Calculated properties

binary-encounter-Bethe (BEB) theory on G0W0 levels//ωB97X-D3(BJ) predicts that gaseous InMe2(nPr) (name: dimethyl(propyl)indium) (remark: not checked against measurements) has an electron-impact total ionization cross section (TICS) at 10 eV of 0.345 Å², an electron-impact total ionization cross section (TICS) at 12 eV of 1.03 Å², an electron-impact total ionization cross section (TICS) at 15 eV of 3.28 Å², an electron-impact total ionization cross section (TICS) at 20 eV of 7.93 Å², an electron-impact total ionization cross section (TICS) at 30 eV of 14.5 Å² and an electron-impact total ionization cross section (TICS) at 50 eV of 19.6 Å².
binary-encounter-Bethe (BEB) theory on G0W0 levels//ωB97X-D3(BJ) gives gaseous CpH (name: cyclopentadiene) (remark: not checked against measurements) an electron-impact total ionization cross section (TICS) at 10 eV of 0.261 Å², an electron-impact total ionization cross section (TICS) at 12 eV of 0.752 Å², an electron-impact total ionization cross section (TICS) at 15 eV of 2.04 Å², an electron-impact total ionization cross section (TICS) at 20 eV of 4.68 Å², an electron-impact total ionization cross section (TICS) at 30 eV of 8.65 Å² and an electron-impact total ionization cross section (TICS) at 50 eV of 11.8 Å².
binary-encounter-Bethe (BEB) theory on G0W0 levels//ωB97X-D3(BJ) gives gaseous RuBr4 (name: ruthenium tetrabromide) (remark: not checked against measurements) an electron-impact total ionization cross section (TICS) at 10 eV of 0.186 Å², an electron-impact total ionization cross section (TICS) at 12 eV of 1.33 Å², an electron-impact total ionization cross section (TICS) at 15 eV of 5.11 Å², an electron-impact total ionization cross section (TICS) at 20 eV of 10.8 Å², an electron-impact total ionization cross section (TICS) at 30 eV of 17.6 Å² and an electron-impact total ionization cross section (TICS) at 50 eV of 22.1 Å².
binary-encounter-Bethe (BEB) theory on Hartree-Fock orbitals with an ωB97M-V threshold gives gaseous ScCl2(NiPr2) (name: dichloro(diisopropylamido)scandium) (remark: not checked against measurements) an electron-impact total ionization cross section (TICS) at 10 eV of 0.317 Å², an electron-impact total ionization cross section (TICS) at 12 eV of 0.689 Å², an electron-impact total ionization cross section (TICS) at 15 eV of 3.16 Å², an electron-impact total ionization cross section (TICS) at 20 eV of 9.04 Å², an electron-impact total ionization cross section (TICS) at 30 eV of 17.6 Å² and an electron-impact total ionization cross section (TICS) at 50 eV of 24.9 Å².
binary-encounter-Bethe (BEB) theory on G0W0 levels//ωB97X-D3(BJ) predicts that gaseous AuBr2 (name: gold dibromide) (remark: not checked against measurements) has an electron-impact total ionization cross section (TICS) at 10 eV of 0.000421 Å², an electron-impact total ionization cross section (TICS) at 12 eV of 0.664 Å², an electron-impact total ionization cross section (TICS) at 15 eV of 3.00 Å², an electron-impact total ionization cross section (TICS) at 20 eV of 6.65 Å², an electron-impact total ionization cross section (TICS) at 30 eV of 11.0 Å² and an electron-impact total ionization cross section (TICS) at 50 eV of 14.2 Å².
binary-encounter-Bethe (BEB) theory on G0W0 levels//ωB97X-D3(BJ) predicts that gaseous InMe2(vinyl) (name: dimethyl(vinyl)indium) (remark: not checked against measurements) has an electron-impact total ionization cross section (TICS) at 10 eV of 0.187 Å², an electron-impact total ionization cross section (TICS) at 12 eV of 1.09 Å², an electron-impact total ionization cross section (TICS) at 15 eV of 2.94 Å², an electron-impact total ionization cross section (TICS) at 20 eV of 6.65 Å², an electron-impact total ionization cross section (TICS) at 30 eV of 11.8 Å² and an electron-impact total ionization cross section (TICS) at 50 eV of 15.9 Å².
binary-encounter-Bethe (BEB) theory on G0W0 levels//ωB97X-D3(BJ) gives gaseous SiMe3(NMe2) (name: (dimethylamino)trimethylsilane (DMATMS)) (remark: not checked against measurements) an electron-impact total ionization cross section (TICS) at 10 eV of 0.274 Å², an electron-impact total ionization cross section (TICS) at 12 eV of 0.862 Å², an electron-impact total ionization cross section (TICS) at 15 eV of 2.86 Å², an electron-impact total ionization cross section (TICS) at 20 eV of 7.98 Å², an electron-impact total ionization cross section (TICS) at 30 eV of 15.2 Å² and an electron-impact total ionization cross section (TICS) at 50 eV of 20.8 Å².
binary-encounter-Bethe (BEB) theory on G0W0 levels//ωB97X-D3(BJ) gives gaseous SiF3(hmds) (name: (bis(trimethylsilyl)amino)trifluorosilane) (remark: not checked against measurements) an electron-impact total ionization cross section (TICS) at 10 eV of 0.00463 Å², an electron-impact total ionization cross section (TICS) at 12 eV of 0.524 Å², an electron-impact total ionization cross section (TICS) at 15 eV of 2.90 Å², an electron-impact total ionization cross section (TICS) at 20 eV of 9.85 Å², an electron-impact total ionization cross section (TICS) at 30 eV of 20.6 Å² and an electron-impact total ionization cross section (TICS) at 50 eV of 29.7 Å².
binary-encounter-Bethe (BEB) theory on G0W0 levels//ωB97X-D3(BJ) predicts that gaseous BH2(NEtMe) (name: (ethylmethylamino)borane) (remark: not checked against measurements) has an electron-impact total ionization cross section (TICS) at 10 eV of 0.0235 Å², an electron-impact total ionization cross section (TICS) at 12 eV of 0.301 Å², an electron-impact total ionization cross section (TICS) at 15 eV of 1.47 Å², an electron-impact total ionization cross section (TICS) at 20 eV of 4.55 Å², an electron-impact total ionization cross section (TICS) at 30 eV of 9.17 Å² and an electron-impact total ionization cross section (TICS) at 50 eV of 12.9 Å².
binary-encounter-Bethe (BEB) theory on Hartree-Fock orbitals with an ωB97M-V threshold gives gaseous GaMe2(OiPr) (name: isopropoxodimethylgallium) (remark: not checked against measurements) an electron-impact total ionization cross section (TICS) at 10 eV of 0.0571 Å².